c-indium oxide, As_O center, charge +2, spin 1/2, about C1 symmetry, nucleus: In with 5 O at 2.09 to 2.24 Å and 1 As at 2.76 Å, 2.76 Å from the atom with the most spin by PBEsol on HSE06 geometries (remark: this charge is never the stable one; the isotropic part lacks core polarization) -> ¹¹⁵In isotropic hyperfine constant 37.2 MHz, anisotropic ¹¹⁵In hyperfine interaction constant b (A∥ = a + 2b) 17.8 MHz